Simulation summary

crystal	space group	method	result
ZnNbF6	Fm-3m	PET-MAD-S 1.6 (machine-learned potential)	lowest zone-center optical phonon frequency (negative if imaginary) -59.48 cm-1
C2H2Cl4	P21/c	rVV10	lowest zone-center optical phonon frequency (negative if imaginary) 11.06 cm-1
Ni6CuAgGa4	I4/mmm	GGA-PBEsol	lowest zone-center optical phonon frequency (negative if imaginary) 89.47 cm-1
Ni4InSn2Sb	I4/mmm	r²SCAN	lowest zone-center optical phonon frequency (negative if imaginary) -129.3 cm-1
CoCu4In7	Cmm2	MACE-MPA-0 (machine-learned potential)	lowest zone-center optical phonon frequency (negative if imaginary) 35.28 cm-1
LiMg2AlSe4	I-4	GGA-PBEsol	lowest zone-center optical phonon frequency (negative if imaginary) 73.75 cm-1; average high-frequency dielectric constant 4.942; long-wavelength index of refraction (isotropic average) 2.223; refractive index difference ne − no -0.006
AgHS	Pmc21	GGA-PBEsol	lowest zone-center optical phonon frequency (negative if imaginary) 25.43 cm-1
Y3Pt2AuIn3	P-62m	HSE	lowest zone-center optical phonon frequency (negative if imaginary) 75.51 cm-1
TiTaCo6	Fm-3m	PET-OMat-S (machine-learned potential)	lowest zone-center optical phonon frequency (negative if imaginary) 102.2 cm-1
Ge2Bi2Se5	Cm	MACE-MPA-0 (machine-learned potential)	lowest zone-center optical phonon frequency (negative if imaginary) -85.70 cm-1
Ir4Ni3Ag	P-4m2	MACE-MPA-0 (machine-learned potential)	lowest zone-center optical phonon frequency (negative if imaginary) 89.40 cm-1
Fe6CoSi7	P4/mmm	PET-OMat-S (machine-learned potential)	lowest zone-center optical phonon frequency (negative if imaginary) 68.50 cm-1